Calculated properties

rev-vdW-DF2 gives the band of the bend of OH bonded to Ga and Si (one mode per cell) at the reacting site before the step Ga-O-H* + HfCl4 → Ga-O-HfCl3* + HCl (earlier: GaMe3 binds at O-H and loses Me as CH4, then H2O replaces the grafted group's Me with OH, releasing CH4 (twice)) on α-cristobalite SiO$_2$(101) slab bearing 4.9 single silanols (≡Si-OH) per square nanometer of surface (1.6 nm² cell) (remark: such values missed their lab check in r2SCAN+rVV10) a wave number (harmonic) of 1138 cm^-1.